{"formula": "the gas-phase reaction SiCl3(OH) → SiCl3 + OH", "xc": "PBE0-D3(BJ)", "Si-O distance to the leaving ligand in the reactant [Å]": 1.616, "total Wiberg-Mayer bond order to the leaving ligand": 0.81, "relaxed force constant of the bond that breaks [N/m]": 520, "Bader charge on the leaving ligand in the reactant [e]": -0.80, "electronic dissociation energy to unrelaxed fragments [kJ/mol]": 527}
{"formula": "gas-phase reaction Si(SiH3)(OMe)3 → Si(SiH3)(OMe)2 + OMe", "xc": "PBE0-D3(BJ)", "Si-O distance to the leaving ligand in the reactant [Å]": 1.641, "total Wiberg-Mayer bond order to the leaving ligand": 0.75, "relaxed force constant of the bond that breaks [N/m]": 449, "electronic dissociation energy to unrelaxed fragments [kJ/mol]": 485}
{"formula": "the gas-phase reaction Si(NMe2)2(OH)2 → Si(NMe2)2(OH) + OH", "xc": "PBE0-D3(BJ)", "Si-O distance to the leaving ligand in the reactant [Å]": 1.651, "total Wiberg-Mayer bond order to the leaving ligand": 0.76, "relaxed force constant of the bond that breaks [N/m]": 440, "Bader charge on the leaving ligand in the reactant [e]": -0.83, "electronic dissociation energy to unrelaxed fragments [kJ/mol]": 554}
{"formula": "gas-phase reaction Si(NMe2)3(dmae) → Si(NMe2)3 + dmae", "case": "dmae: 2-dimethylaminoethoxo", "xc": "PBE0-D3(BJ)", "Si-O distance to the leaving ligand in the reactant [Å]": 1.646, "Si-N distance to the leaving ligand in the reactant [Å]": 3.882, "total Wiberg-Mayer bond order to the leaving ligand": 0.73, "relaxed force constant of the bond that breaks [N/m]": 433, "Bader charge on the leaving ligand in the reactant [e]": -0.83, "electronic dissociation energy to unrelaxed fragments [kJ/mol]": 515}
{"formula": "gas-phase reaction Si(OMe)3(acac) → Si(OMe)2(acac) + OMe", "case": "acac: acetylacetonato", "xc": "PBE0-D3(BJ)", "Si-O distance to the leaving ligand in the reactant [Å]": 1.668, "total Wiberg-Mayer bond order to the leaving ligand": 0.68, "relaxed force constant of the bond that breaks [N/m]": 386, "Bader charge on the leaving ligand in the reactant [e]": -0.82, "electronic dissociation energy to unrelaxed fragments [kJ/mol]": 504}
{"formula": "the gas-phase reaction SiEt(OMe)3 → SiEt(OMe)2 + OMe", "xc": "PBE0-D3(BJ)", "Si-O distance to the leaving ligand in the reactant [Å]": 1.642, "total Wiberg-Mayer bond order to the leaving ligand": 0.75, "relaxed force constant of the bond that breaks [N/m]": 454, "Bader charge on the leaving ligand in the reactant [e]": -0.83, "electronic dissociation energy to unrelaxed fragments [kJ/mol]": 502}
{"formula": "the gas-phase reaction Si(NMe2)3(OtBu) → Si(NMe2)3 + OtBu", "xc": "PBE0-D3(BJ)", "Si-O distance to the leaving ligand in the reactant [Å]": 1.639, "total Wiberg-Mayer bond order to the leaving ligand": 0.76, "relaxed force constant of the bond that breaks [N/m]": 438, "Bader charge on the leaving ligand in the reactant [e]": -0.82, "electronic dissociation energy to unrelaxed fragments [kJ/mol]": 505}
{"formula": "gas-phase reaction Si(OMe)3(OtBu) → Si(OMe)3 + OtBu", "xc": "PBE0-D3(BJ)", "Si-O distance to the leaving ligand in the reactant [Å]": 1.618, "total Wiberg-Mayer bond order to the leaving ligand": 0.80, "relaxed force constant of the bond that breaks [N/m]": 501, "Bader charge on the leaving ligand in the reactant [e]": -0.81, "electronic dissociation energy to unrelaxed fragments [kJ/mol]": 521}
{"formula": "gas-phase reaction SiCl3(OiPr) → SiCl3 + OiPr", "xc": "PBE0-D3(BJ)", "Si-O distance to the leaving ligand in the reactant [Å]": 1.604, "total Wiberg-Mayer bond order to the leaving ligand": 0.81, "relaxed force constant of the bond that breaks [N/m]": 538, "Bader charge on the leaving ligand in the reactant [e]": -0.79, "electronic dissociation energy to unrelaxed fragments [kJ/mol]": 490}
{"formula": "gas-phase reaction SiPh(OMe)3 → SiPh(OMe)2 + OMe", "xc": "PBE0-D3(BJ)", "Si-O distance to the leaving ligand in the reactant [Å]": 1.638, "total Wiberg-Mayer bond order to the leaving ligand": 0.75, "relaxed force constant of the bond that breaks [N/m]": 462, "Bader charge on the leaving ligand in the reactant [e]": -0.83, "electronic dissociation energy to unrelaxed fragments [kJ/mol]": 506}
{"formula": "the gas-phase reaction SiH3(OH) → SiH3 + OH", "xc": "PBE0-D3(BJ)", "Si-O distance to the leaving ligand in the reactant [Å]": 1.649, "total Wiberg-Mayer bond order to the leaving ligand": 0.80, "relaxed force constant of the bond that breaks [N/m]": 463, "Bader charge on the leaving ligand in the reactant [e]": -0.82, "electronic dissociation energy to unrelaxed fragments [kJ/mol]": 507}
{"formula": "gas-phase reaction Si(NMe2)3(OSiMe3) → Si(NMe2)3 + OSiMe3", "xc": "PBE0-D3(BJ)", "Si-O distance to the leaving ligand in the reactant [Å]": 1.634, "total Wiberg-Mayer bond order to the leaving ligand": 0.75, "relaxed force constant of the bond that breaks [N/m]": 462, "Bader charge on the leaving ligand in the reactant [e]": -0.83, "electronic dissociation energy to unrelaxed fragments [kJ/mol]": 582}